DFT results

compound; system; theory; remark; result
amorphous In-Ga-Zn oxide (In:Ga:Zn = 2:3:1); O atom (bonded to 1 In, 1 Ga and 1 Zn at 1.87 to 2.08 Å), defect-free, quenched sample 2; LAK on r²SCAN geometries; "such values missed their lab check; a learned potential made the glass"; ¹⁷O NMR quadrupolar coupling parameter C_Q 4.71 MHz
non-crystalline In–Ga–Zn oxide with [In]:[Ga]:[Zn] = 3:1:2; "O atom (bonded to 2 In and 1 Ga; 3.80 Å from the defect) at an O vacancy holding one H (charge -1; as H on metal; the missing O was bonded to 2 In and 2 Zn; nearest metals In at 1.3 Å, In at 1.7 Å, In at 2.8 Å, Zn at 3.8 Å and Ga at 3.8 Å)"; DFT (r2SCAN); "such values missed their lab check; a learned potential made the glass; metals trap two of the electrons, and in HSE06 such forms are almost never as stable as charge +1"; "¹⁷O NMR quadrupolar coupling parameter C_Q 4.77 MHz; EFG tensor asymmetry 0.41"
amorphous Ga-Zn oxide (Ga:Zn = 1:2); O atom (bonded to 1 Ga and 2 Zn at 1.81 to 1.98 Å), defect-free, quenched sample 1; r²SCAN with semicore states; "such values missed their lab check; a learned potential made the glass; the sign means little, as η is near 1"; ¹⁷O NMR quadrupolar coupling parameter C_Q 4.16 MHz
non-crystalline In–Ga–Zn oxide with [In]:[Ga]:[Zn] = 5:1:6; "O atom (bonded to 3 In and 1 Zn; 2.67 Å from the defect) at an O vacancy holding one H (charge +1; as H on metal; the missing O was bonded to 1 In and 3 Zn; nearest metals Zn at 1.8 Å, In at 2.1 Å, Zn at 2.4 Å, Zn at 2.4 Å and In at 3.6 Å)"; LAK on r²SCAN geometries; "such values missed their lab check; a learned potential made the glass; the sign means little, as η is near 1"; ¹⁷O NMR quadrupolar coupling parameter C_Q -1.22 MHz
non-crystalline In–Ga–Zn oxide with [In]:[Ga]:[Zn] = 4:2:3; "O atom (bonded to 2 In and 1 Zn; to 2 In and 2 Zn without the defect; 2.35 Å from the defect) at an O vacancy (charge 0; the missing O was bonded to 2 In and 2 Zn; nearest metals In at 2.1 Å, Zn at 2.1 Å, Zn at 2.6 Å, In at 3.2 Å and In at 3.5 Å)"; LAK on r²SCAN geometries; "such values missed their lab check; a learned potential made the glass; it may ionize in a larger cell; includes a lasting rearrangement of the glass"; ¹⁷O NMR quadrupolar coupling parameter C_Q 5.54 MHz
amorphous In-Ga-Zn oxide (In:Ga:Zn = 3:1:1); "O atom (bonded to 3 In and 1 Zn; 3.93 Å from the defect) at interstitial H (charge -1; as H on metal; nearest metals Zn at 1.7 Å, In at 1.9 Å, Zn at 2.3 Å, In at 2.7 Å and In at 3.3 Å)"; LAK on r²SCAN geometries; "such values missed their lab check; a learned potential made the glass; usually not the lowest form at this charge; includes a lasting rearrangement of the glass"; ¹⁷O NMR quadrupolar coupling parameter C_Q 2.18 MHz
amorphous In-Ga-Zn oxide (In:Ga:Zn = 5:1:3); "O atom (bonded to 4 In; 3.09 Å from the defect) at interstitial H (charge +1; as a hydroxyl; nearest metals Zn at 2.2 Å, Ga at 2.5 Å, In at 2.7 Å, In at 2.7 Å and In at 2.7 Å)"; DFT (r2SCAN); "such values missed their lab check; a learned potential made the glass; the structure isn't a minimum in HSE06; the sign means little, as η is near 1"; "¹⁷O NMR quadrupolar coupling parameter C_Q 2.38 MHz; EFG tensor asymmetry 0.91"
low-density amorphous InGaZnO₄ (5.53 g/cm³); "O atom (bonded to 1 In, 1 Ga and 2 Zn; 2.60 Å from the defect) at interstitial H (charge -1; as H on metal; nearest metals Zn at 1.8 Å, In at 1.9 Å, Zn at 2.5 Å, Ga at 2.8 Å and In at 3.1 Å)"; HSE06 on r²SCAN geometries; "such values missed their lab check; a learned potential made the glass; usually not the lowest form at this charge"; ¹⁷O NMR quadrupolar coupling parameter C_Q 3.93 MHz
amorphous oxide of In and Zn in the atomic ratio 1:2; O atom (bonded to 4 Zn at 1.92 to 2.01 Å), quenched sample no. 2, free of defects; HSE06 on r²SCAN geometries; "such values missed their lab check; a learned potential made the glass"; ¹⁷O NMR quadrupolar coupling parameter C_Q 2.25 MHz
non-crystalline In–Ga–Zn oxide with [In]:[Ga]:[Zn] = 2:2:1; "O atom (bonded to 4 In; 3.04 Å from the defect) at interstitial H (charge -1; as H on metal; nearest metals Zn at 1.9 Å, In at 1.9 Å, In at 2.1 Å, In at 3.2 Å and In at 3.3 Å)"; DFT (r2SCAN); "such values missed their lab check; a learned potential made the glass; usually not the lowest form at this charge"; "¹⁷O NMR quadrupolar coupling parameter C_Q 1.50 MHz; EFG tensor asymmetry 0.66"
non-crystalline In–Ga–Zn oxide with [In]:[Ga]:[Zn] = 1:1:4; O atom (bonded to 1 Ga and 2 Zn at 1.82 to 2.08 Å), quenched sample no. 1, free of defects; HSE06 on r²SCAN geometries; "such values missed their lab check; a learned potential made the glass"; ¹⁷O NMR quadrupolar coupling parameter C_Q 3.66 MHz
amorphous oxide of In and Zn in the atomic ratio 1:3; "O atom (bonded to 2 In and 2 Zn; 2.87 Å from the defect) at interstitial H (charge -1; as a hydroxyl; nearest metals Zn at 2.6 Å, In at 2.7 Å, In at 2.8 Å, Zn at 2.9 Å and Zn at 2.9 Å)"; HSE06 on r²SCAN geometries; "such values missed their lab check; a learned potential made the glass; it may ionize in a larger cell; metals trap two of the electrons, and in HSE06 such forms are almost never as stable as charge +1; the sign means little, as η is near 1"; ¹⁷O NMR quadrupolar coupling parameter C_Q 2.18 MHz